Calculated properties

Formula; Space group; Case; Theory; Remark; Result
reaction Mo(N(CH3)2)4(NH)* → Mo(N(CH3)2)3(NH)* + N(CH3)2* on Mo/N-terminated β-Mo2N(001); -; -; r2SCAN+rVV10//rev-vdW-DF2; the same calculation in rev-vdW-DF2 missed its lab check; energy barrier for the surface reaction from the adsorbed initial state 0.36 eV
perovskite-phase SrTiO3 with Ba occupying 3 of the Sr sites in 8 formula units; -; one quasirandom supercell, relaxed to zero stress, Cm, pseudocubic axes chosen so that a ≤ b ≤ c; r2SCAN+rVV10; not checked against measurements; "cell length a 3.936 Å; unit cell parameter b 3.937 Å; c lattice parameter 3.937 Å; formula unit volume Vfu 61.02 Å3; average inter-octahedral bond angle at the shared anions 174.6 deg; maximum absolute deviation of the lattice angles α, β, γ from 90° 0.1 deg"
Si (elemental silicon); -; substitutional Nb impurity, charge -1, spin 1, about Td symmetry, nucleus: Si with 3 Si at 2.34 Å and 1 Nb at 2.50 Å, 2.5 Å from the atom with the most spin, mean of 4 alike; PBEsol on HSE06 geometries; the isotropic part lacks core polarization; "Fermi-contact hyperfine coupling a for silicon-29 21.3 MHz; b(²⁹Si) (A∥ = a + 2b) 0.49 MHz"
SiI3N(CH3)2(a) → SiI2N(CH3)2(a) + I(a) on the Si-terminated (110) face of Mo3Si; -; -; RPBE//rev-vdW-DF2; "DFT didn't follow the whole path; the top lies below the separated reactants or products"; ETS − E(gas-phase reactant) 0.29 eV
gaseous Mo(CO); -; name: carbonylmolybdenum; ωB97M-V//ωB97X-D3(BJ); "not checked against measurements; a ground state's spin is unsure; spin-contaminated"; "adiabatic electron affinity 0.87 eV; first VDE of the corresponding monoanion 0.90 eV"
gas-phase reaction HfEt4 + H2S → HfEt3(SH) + C2H6; -; -; transition-state theory on CCSD(T)//PBE0-D3(BJ); "not checked against measurements; the barrier from the reactants' complex may be much higher"; "log10 of the pseudo-first-order rate constant in s⁻¹ at 100 Pa of co-reactant and 200 °C 0.4; log10 of the pseudo-first-order rate constant in s⁻¹ at 100 Pa of co-reactant and 300 °C 0.6; log10 of the pseudo-first-order rate constant in s⁻¹ at 100 Pa of co-reactant and 400 °C 0.8"
Al(iPr)3 adsorbed on hydroxylated α-Al2O3(0001), with 15.3 bridging OH per nm²; -; non-dissociative adsorption, θ = 0.73 nm⁻²; HSE06-D3//r2SCAN+rVV10; not checked against measurements; energy of adsorption, negative when adsorption is favorable -1.74 eV
wurtzite Al0.83Sc0.17N with Lu on 16.7% of the cation sites; -; stress-free, one quasi-random Al32Sc8Lu8N48 cell; HSE06 on r2SCAN+rVV10 geometries; this method missed its lab check; computed energy band gap (counting any defect levels) 4.5 eV
P42/nmc-phase ZrO2 whose cation sites are 6.25% La and whose O sites are 1.56% vacant, the vacancies compensating the dopant; -; epitaxially strained to the (111) plane of the polar phase at -2% biaxial strain, in its own lowest-energy orientation, single Zr30La2O63 SQS; r2SCAN+rVV10; -; "Born effective charge Z* of La (average) 4.29 e; Born effective charge Z* of Zr (average) 5.41 e; Born effective charge Z* of O (average) -2.71 e"
polar orthorhombic (Pca21) ZrO2 with Ba on 3.12% of the cation sites and compensating vacancies on 1.56% of the O sites; -; epitaxially strained to the (001) plane of the polar phase at +1% biaxial strain, in its own lowest-energy orientation, single Zr31BaO63 SQS; HSE06 on r2SCAN+rVV10 geometries; not checked against measurements; energy difference from the polar Pca2_1 film, E − E_film(Pca2_1) -5.5 meV per formula unit
non-polar orthorhombic (Pbcn) HfO2 with Ce on 6.25% of the cation sites, with the dopants filling adjacent cation planes in turn, normal to the polar phase's b axis; -; no applied stress or strain, modeled with a Hf30Ce2O64 cell; HSE06 on r2SCAN+rVV10 geometries; not checked against measurements; relative energy with respect to the ferroelectric Pca2_1 phase -1.1 meV per formula unit
hexagonal SiC (carborundum); P63mc; (2,3) stacking fault on (0001), 6H polytype, Zhdanov notation read towards the Si face; r2SCAN meta-GGA; -; "dilatation normal to the fault plane 0.002 Å; change in electron potential energy across the fault in the direction of the cation face 0.045 eV"
interstitial H near the interface of Al2O3 on As-terminated In0.5Ga0.5As(001); -; 0.3 Å into the amorphous Al2O3 from interface 2, the lower As-terminated (001) face of In0.5Ga0.5As against Al2O3, bonded to 1 O at charge +1, bonded to 2 Al at charge -1; HISS; "one site in one model; a metastable level in HSE06; includes a wider rearrangement of the stack; the H stays a proton, with its electrons on the stack's own atoms; its depth differs with its charge; the same calculation in HSE06 missed its lab check"; defect transition level (0/-1) above EV of In0.5Ga0.5As 0.39 eV
atomic fluorine on the ruthenium (0001) surface with all fcc hollow sites occupied by hydrogen; -; coverage 0.99 per nm², reacted: HF (with H from the surface, unbound); vdW-DF2; "not checked against measurements; other products may be lower"; reactive adsorption energy from the gas (negative if exothermic) -3.42 eV
hafnium lead carbide MAX phase; -; (10-10) single crystal, in-plane transport perpendicular to [-12-10], fully diffuse surface scattering (p = 0); r2SCAN + a Boltzmann size-effect model; "not checked against measurements; its bulk resistivity comes from a calculation that missed its lab check"; "film resistivity ρ at t = 5 nm, T = 295 K 88.3 micro-ohm cm; film resistivity ρ at t = 10 nm, T = 295 K 71.3 micro-ohm cm; film resistivity ρ at t = 20 nm, T = 295 K 61.7 micro-ohm cm"
oxygen interstitial defect in a-In-Zn-O, In/Zn = 5/1; -; charge 0, as a peroxide ion, with O bonded to In at 2.24 Å, In at 2.26 Å, In at 2.48 Å, and O bonded to Zn at 1.99 Å, In at 2.16 Å, In at 2.47 Å; r2SCAN meta-GGA; a learned potential made the glass; "d_O–O 1.490 Å; highest harmonic vibrational frequency of the defect atoms (host fixed) 882 cm-1; average Bader charge of those O atoms -0.71 e"